DFT results

According to r2SCAN, HgZn$_6$BeTe$_8$ [P$\bar{4}$2m] has a static dielectric constant for point-charge screening of 11.4.